α-cristobalite SiO₂ cut along the (101) plane and hydroxylated to 4.9 Q³ Si–OH groups per nm², etch step (*O)3SiF + HF(g) → (*O)2SiF2 + *OH (HF breaking the Si-O back bond; biaxially strained by -4%), lateral cell size: 1.50 nm²
functional: r2SCAN+rVV10
remark: not checked against measurements
binding energy of the reactant to the surface (negative if bound): -0.71 eV
reaction energy from separated reactants to product: 0.15 eV
E(product) − E(separated reactants) at the best site found: -0.52 eV